DFT results

Task: estimate the HISS result for a regular Si-Si bond with added 2 F near the interface of SiO2 on relaxed Si0.5Ge0.5(001) (0.7 Å into the Si0.5Ge0.5 from interface 2) (remark: one site in one model; one charge is only metastable; the same calculation in HSE06 missed its lab check).
Answer: +2/0 trap level above the Si0.5Ge0.5 valence band edge -0.69 eV